We ran VASP (PBE) on 10 um 3C-BP with 7E15/cm3 doping and found that its breakdown voltage V_B is 192 V, its peak E-field at breakdown is 0.720 MV/cm and its field at which the electron impact ionization coefficient reaches 10⁴ cm⁻¹ is 0.759 MV/cm.
We ran VASP (PBE) on a 2H-GaN drift region with a thickness of 10 µm and a doping level of 5 × 10¹⁵ cm⁻³ and found that its breakdown voltage V_B is 1360 V, its common logarithm of the tunnelling current at the onset of breakdown is -2.50 A/cm² and its E_th for impact ionization by holes is 3.05 eV.
When 9 µm of 2H-BN, doped to 2e15 cm⁻³ is calculated with VASP (PBE), the breakdown voltage V_B is 3970 V, the field at which the electron impact ionization coefficient reaches 10⁴ cm⁻¹ is 8.79 MV/cm and the E_th for impact ionization by holes is 7.24 eV.
We ran VASP (mBJ) on an Al3InP4 layer with thickness d = 1.4 µm and doping N = 3·10¹⁶ cm⁻³ and found that its breakdown voltage V_B is 80.0 V and its threshold energy for electron-initiated impact ionization is 3.56 eV.
When 1.4 µm of AlGa3As2P2, doped to 1e15 cm⁻³ is calculated with VASP (PBE), the breakdown voltage V_B is 54.3 V, the common logarithm of the tunnelling current at the onset of breakdown is -18.2 A/cm² and the threshold energy for electron-initiated impact ionization is 2.57 eV.
When 10 µm of 2H-SiC, doped to 1e16 cm⁻³ is calculated with Quantum ESPRESSO (PBE), the breakdown voltage V_B is 782 V and the E_th for impact ionization by holes is 3.59 eV.
When a 10 µm thick 2H-C layer doped at 1 × 10¹⁶ cm⁻³ is calculated with PBE bands corrected to HSE06 with PBE electron-phonon scattering, in energy-diffusion and device equations, the breakdown voltage V_B is 1920 V.
When an AlInAs2 layer with thickness d = 1.4 µm and doping N = 3·10¹⁶ cm⁻³ is calculated with VASP (mBJ), the breakdown voltage V_B is 44.3 V, the common logarithm of the tunnelling current at the onset of breakdown is -12.8 A/cm², the threshold energy for electron-initiated impact ionization is 3.06 eV and the electron drift velocity at the breakdown field is 0.478 10⁷ cm/s.